At the PET-OMAD-S (machine-learned potential) level, ordered Hg0.4Zn0.6S0.8Se0.2 [No. 160] shows an elastic stiffness coefficient c44 of 20.77 GPa, a ν_VRH of 0.339, a longitudinal sound velocity vl (polycrystalline) of 3.986 km/s, an aggregate shear-wave velocity VS of 1.969 km/s and a Debye temperature from elastic constants of 234.2 K.